First-principles data

crystal  case  method  remark  formation energy (against SiH4(g) and H2(g)) [eV]
SiH₃ adsorbed on O-precovered Ru(101̄5) with 8.9 O atoms per nm²  surface cell area 1.35 nm²  rev-vdW-DF2  this method missed its lab check on clean surfaces; the layer rearranges into a higher form than its reference, and a lower one may exist; the search may have missed a lower arrangement of the layer  -1.87